Calculated properties

Formula  System  Functional  Remark  Result
(2×1)-reconstructed Si0.5Ge0.5(100) surface with each dimer atom capped by a single hydrogen atom  reaction Si-H* + HfCl4 → Si-HfCl3* + HCl (ligand exchange on a hydrogen-ended surface), 1.22 nm² slab cell  r2SCAN+rVV10  one random arrangement of the alloy  new Hf-Si bond length in the product 2.64 Å
Si(100)-p(2×2) with tilted dimers and no adsorbates  reaction HfCp(NMe2)3 → Hf(C5H5)(NMe2)2* + NMe2* (dissociative adsorption), 1.18 nm² slab cell  r2SCAN+rVV10  -  new Hf-Si bond length in the product 2.76 Å; new N-Si bond length in the product 1.75 Å